Computed values

Task: estimate the PET-OMAD-S (machine-learned potential) result for zinc-blende GaAs (F-43m) (+1.2% uniaxial strain along [110]).
Answer: energy relative to the unstrained cell 0.987 meV/atom and uniaxial stress, positive in tension 1.155 GPa

Q: What does GGA-PBE give for O3-NaRhO2 (R-3m) (+2% biaxial strain in the (11-20) plane)?
A: The energy relative to the unstrained cell is 6.301 meV/atom and the mean in-plane stress, positive in tension is 4.273 GPa.

Task: estimate the GGA-PBEsol result for layered LiNbO2 (+1.5% equibiaxial strain in (0001)).
Answer: energy relative to the unstrained cell 6.592 meV/atom and mean in-plane stress, positive in tension 7.807 GPa

Q: What does MEAM (force field) give for rock-salt TiN (-0.5% equibiaxial strain in (110))?
A: The energy relative to the unstrained cell is 0.914 meV/atom and the mean in-plane stress, positive in tension is -3.074 GPa.

Task: estimate the PET-OMat-S (machine-learned potential) result for L12 ScAl3 (Pm-3m, cubic) (biaxially strained by +2.4% in the (111) plane, cell otherwise fixed).
Answer: energy relative to the unstrained cell 11.52 meV/atom and mean in-plane stress, positive in tension 4.381 GPa

Q: What does GGA-PBE give for w-AlN (uniaxially strained by +2.4% along [1-100])?
A: The energy relative to the unstrained cell is 5.745 meV/atom and the uniaxial stress, positive in tension is 7.492 GPa.

Task: estimate the PW91 result for lonsdaleite Si (+1% equibiaxial strain in (0001)).
Answer: energy relative to the unstrained cell 2.799 meV/atom and mean in-plane stress, positive in tension 2.117 GPa

Task: estimate the PBE+D4 result for wurtzite InN (uniaxially strained by +1% along [0001]).
Answer: energy relative to the unstrained cell 0.767 meV/atom and uniaxial stress, positive in tension 1.750 GPa